With EAM (force field), we obtain for Ti2Mo5 (Fmmm) a modulus of rigidity (Hill average) of 91.38 GPa, an isotropic Young's modulus in the Voigt–Reuss–Hill (VRH) scheme of 238.2 GPa and a Voigt-Reuss-Hill Poisson ratio ν_VRH of 0.303.
With PET-OMAD-S (machine-learned potential), we obtain for HfZr2N3 (P-3m1) a modulus of rigidity (Hill average) of 141.6 GPa, an isotropic Young's modulus in the Voigt–Reuss–Hill (VRH) scheme of 357.4 GPa, an elastic stiffness c11 of 427.4 GPa, an elastic stiffness c12 of 139.2 GPa, an elastic stiffness c13 of 185.3 GPa and an elastic stiffness c33 of 381.2 GPa.
With SevenNet-0 (machine-learned potential), we obtain for Pd2GeSi (Pmn21) a modulus of rigidity (Hill average) of 25.00 GPa, an isotropic Young's modulus in the Voigt–Reuss–Hill (VRH) scheme of 70.46 GPa, a Voigt-Reuss-Hill Poisson ratio ν_VRH of 0.410, a polycrystalline longitudinal sound velocity of 4.436 km s⁻¹, a polycrystalline shear wave velocity of 1.736 km s⁻¹ and a Debye temperature (elastic) of 234.0 K.
With PBEsol, we obtain for In5Al3P2Sb6 (Pm) (remark: doubtful) a modulus of rigidity (Hill average) of 24.63 GPa, an isotropic Young's modulus in the Voigt–Reuss–Hill (VRH) scheme of 63.37 GPa, a Voigt-Reuss-Hill Poisson ratio ν_VRH of 0.286, a Vickers hardness predicted by an empirical model of 3.720 GPa, a polycrystalline longitudinal sound velocity of 4.045 km s⁻¹ and a polycrystalline shear wave velocity of 2.214 km s⁻¹.
Calculations on GeSi3 (C2/m) with PBEsol yield a modulus of rigidity (Hill average) of 59.04 GPa, an isotropic Young's modulus in the Voigt–Reuss–Hill (VRH) scheme of 144.6 GPa, a Voigt-Reuss-Hill Poisson ratio ν_VRH of 0.225, a Vickers hardness predicted by an empirical model of 8.915 GPa, a polycrystalline longitudinal sound velocity of 7.261 km s⁻¹ and a polycrystalline shear wave velocity of 4.325 km s⁻¹.
With SevenNet-l3i5 (machine-learned potential), we obtain for Sr5Ca3 (I4/mmm) a modulus of rigidity (Hill average) of 5.89 GPa, an isotropic Young's modulus in the Voigt–Reuss–Hill (VRH) scheme of 15.54 GPa, a highest phonon frequency at q = 0 for the cell used in the calculation of 129.0 1/cm, a mixing enthalpy (reference states: Sr and Ca, both in space group Fm-3m) of 14.31 meV atom⁻¹, a Voigt-Reuss-Hill Poisson ratio ν_VRH of 0.319 and a polycrystalline longitudinal sound velocity of 3.087 km s⁻¹.
With r2SCAN, we obtain for SnGeO4 (Cmmm) a modulus of rigidity (Hill average) of 118.0 GPa and an isotropic Young's modulus in the Voigt–Reuss–Hill (VRH) scheme of 302.1 GPa.
With PBE, we obtain for Sc2AlInN4 (Cmmm) a modulus of rigidity (Hill average) of 134.4 GPa, an isotropic Young's modulus in the Voigt–Reuss–Hill (VRH) scheme of 327.2 GPa, a ΔH_mix relative to Sc3InN4 (Cmmm) and Al3InN4 (Cmmm) of 39.48 meV atom⁻¹ and a directional harmonic mean hole mass ⟨1/m_h*⟩⁻¹ of 0.296 mₑ.
With PBEsol, we obtain for CsRbPtI6 (F-43m) a modulus of rigidity (Hill average) of 5.97 GPa, an isotropic Young's modulus in the Voigt–Reuss–Hill (VRH) scheme of 15.34 GPa, a highest phonon frequency at q = 0 for the cell used in the calculation of 182.5 1/cm, a ΔH_mix relative to Rb2PtI6 (Fm-3m) and Cs2PtI6 (Fm-3m) of 0.501 meV atom⁻¹, a Voigt-Reuss-Hill Poisson ratio ν_VRH of 0.285 and a polycrystalline longitudinal sound velocity of 1.893 km s⁻¹.
With PET-OMat-S (machine-learned potential), we obtain for TaNbVCN2 (Pm) a modulus of rigidity (Hill average) of 136.9 GPa, an isotropic Young's modulus in the Voigt–Reuss–Hill (VRH) scheme of 350.2 GPa, a highest phonon frequency at q = 0 for the cell used in the calculation of 696.9 1/cm and a ΔH_mix relative to TaNbVN3 (P-6) and TaNbVC3 (P-6) of -22.78 meV atom⁻¹.
Calculations on Mg2ZnSiO5 (Cmme) with SevenNet-l3i5 (machine-learned potential) yield a modulus of rigidity (Hill average) of 63.58 GPa, an isotropic Young's modulus in the Voigt–Reuss–Hill (VRH) scheme of 166.1 GPa, a highest phonon frequency at q = 0 for the cell used in the calculation of 971.8 1/cm, a Voigt-Reuss-Hill Poisson ratio ν_VRH of 0.306, a polycrystalline longitudinal sound velocity of 7.753 km s⁻¹ and a polycrystalline shear wave velocity of 4.100 km s⁻¹.
Calculations on In2GaAlAs2P2 (Pmm2) with r²SCAN+D4 yield a modulus of rigidity (Hill average) of 39.01 GPa, an isotropic Young's modulus in the Voigt–Reuss–Hill (VRH) scheme of 99.38 GPa, a Voigt-Reuss-Hill Poisson ratio ν_VRH of 0.274, a Vickers hardness predicted by an empirical model of 5.891 GPa, a polycrystalline longitudinal sound velocity of 5.176 km s⁻¹ and a polycrystalline shear wave velocity of 2.889 km s⁻¹.
Calculations on PbSi5GeC5 (Cm) with PET-MAD-S 1.6 (machine-learned potential) yield a modulus of rigidity (Hill average) of 105.8 GPa, an isotropic Young's modulus in the Voigt–Reuss–Hill (VRH) scheme of 258.1 GPa, a highest phonon frequency at q = 0 for the cell used in the calculation of 806.0 1/cm, a ΔH_mix relative to PbSi5Ge6 (Cm) and PbSi5C6 (Cm) of 283.4 meV atom⁻¹, a Voigt-Reuss-Hill Poisson ratio ν_VRH of 0.220 and a polycrystalline longitudinal sound velocity of 7.607 km s⁻¹.
Calculations on CuZnSe2 (R3m) with MACE-MPA-0 (machine-learned potential) yield a modulus of rigidity (Hill average) of 17.73 GPa, an isotropic Young's modulus in the Voigt–Reuss–Hill (VRH) scheme of 48.04 GPa, an elastic stiffness c11 of 89.33 GPa, an elastic stiffness c12 of 42.46 GPa, an elastic stiffness c13 of 36.22 GPa and an elastic stiffness c33 of 88.84 GPa.
Calculations on Ga4As3P (P-43m) with PET-MAD-S 1.6 (machine-learned potential) yield a modulus of rigidity (Hill average) of 42.43 GPa, an isotropic Young's modulus in the Voigt–Reuss–Hill (VRH) scheme of 104.7 GPa, a ΔH_mix relative to GaP (F-43m) and GaAs (F-43m) of 7.113 meV atom⁻¹, a Voigt-Reuss-Hill Poisson ratio ν_VRH of 0.234, a Vickers hardness predicted by an empirical model of 6.407 GPa and a polycrystalline longitudinal sound velocity of 4.941 km s⁻¹.
With SevenNet-0 (machine-learned potential), we obtain for PtNiAg2Al6 (Cm) a modulus of rigidity (Hill average) of 23.41 GPa and an isotropic Young's modulus in the Voigt–Reuss–Hill (VRH) scheme of 65.67 GPa.
Calculations on Li4La4Si5Ge (Cm) with PET-MAD-S 1.6 (machine-learned potential) yield a modulus of rigidity (Hill average) of 40.52 GPa, an isotropic Young's modulus in the Voigt–Reuss–Hill (VRH) scheme of 99.48 GPa, a highest phonon frequency at q = 0 for the cell used in the calculation of 433.8 1/cm, a ΔH_mix relative to Li2La2Ge3 (Cmcm) and Li2La2Si3 (Cmcm) of 8.809 meV atom⁻¹, a Voigt-Reuss-Hill Poisson ratio ν_VRH of 0.227 and a polycrystalline longitudinal sound velocity of 5.082 km s⁻¹.
Calculations on MgZnSnO4 (Imma) with MACE-MPA-0 (machine-learned potential) yield a modulus of rigidity (Hill average) of 58.74 GPa and an isotropic Young's modulus in the Voigt–Reuss–Hill (VRH) scheme of 156.0 GPa.
With PET-OMAD-S (machine-learned potential), we obtain for VW2Ta3C6 (P-6) a modulus of rigidity (Hill average) of 137.5 GPa, an isotropic Young's modulus in the Voigt–Reuss–Hill (VRH) scheme of 353.8 GPa, an elastic stiffness c11 of 418.3 GPa, an elastic stiffness c12 of 219.7 GPa, an elastic stiffness c13 of 143.2 GPa and an elastic stiffness c33 of 659.3 GPa.
Calculations on Mg5Zn3S6SeTe (Cm) with SevenNet-l3i5+D3(BJ) (machine-learned potential) yield a modulus of rigidity (Hill average) of 17.00 GPa, an isotropic Young's modulus in the Voigt–Reuss–Hill (VRH) scheme of 46.54 GPa, a highest phonon frequency at q = 0 for the cell used in the calculation of 383.5 1/cm, a ΔH_mix relative to Zn8S6SeTe (Cm) and Mg8S6SeTe (Cm) of 8.196 meV atom⁻¹, a Voigt-Reuss-Hill Poisson ratio ν_VRH of 0.369 and a polycrystalline longitudinal sound velocity of 5.000 km s⁻¹.
Calculations on Fe6CoPdNi2 (P4mm) with MACE-MPA-0 (machine-learned potential) (remark: doubtful: it relaxed to a cell whose proportions differ from the given one's by over 8%) yield a modulus of rigidity (Hill average) of 61.76 GPa, an isotropic Young's modulus in the Voigt–Reuss–Hill (VRH) scheme of 166.2 GPa, an elastic stiffness c11 of 223.2 GPa, an elastic stiffness c12 of 139.1 GPa, an elastic stiffness c13 of 171.6 GPa and an elastic stiffness c33 of 210.3 GPa.
With PET-OMAD-S+D3(BJ) (machine-learned potential), we obtain for CdMgZn2Se2Te2 (Cmm2) a modulus of rigidity (Hill average) of 17.49 GPa, an isotropic Young's modulus in the Voigt–Reuss–Hill (VRH) scheme of 47.21 GPa, a highest phonon frequency at q = 0 for the cell used in the calculation of 296.8 1/cm, a ΔH_mix relative to CdZn3Se2Te2 (Cmm2) and CdMg3Se2Te2 (Cmm2) of 5.447 meV atom⁻¹, a Voigt-Reuss-Hill Poisson ratio ν_VRH of 0.350 and a polycrystalline longitudinal sound velocity of 3.779 km s⁻¹.
Calculations on Yb4SeS3 (Pm-3m) with PET-OMat-S (machine-learned potential) yield a modulus of rigidity (Hill average) of 34.17 GPa, an isotropic Young's modulus in the Voigt–Reuss–Hill (VRH) scheme of 90.53 GPa, a highest phonon frequency at q = 0 for the cell used in the calculation of 260.4 1/cm, a ΔH_mix relative to YbSe (Fm-3m) and YbS (Fm-3m) of 22.74 meV atom⁻¹, a Voigt-Reuss-Hill Poisson ratio ν_VRH of 0.325 and a polycrystalline longitudinal sound velocity of 3.860 km s⁻¹.
With PBEsol, we obtain for LiLa2TaO6 (P21/c) a modulus of rigidity (Hill average) of 55.61 GPa and an isotropic Young's modulus in the Voigt–Reuss–Hill (VRH) scheme of 141.6 GPa.